## tetragonal CaTaN2 (space group No. 129)
r²SCAN results
crystallographic density Dx: 6.96 g/cm³
atomisation energy per atom: 6.09 eV per atom
density of states at the Fermi level: 0.53 per eV per atom

## NbOBr2 (space group C2)
r²SCAN+rVV10 results
crystallographic density Dx: 4.89 g/cm³
atomisation energy per atom: 4.92 eV per atom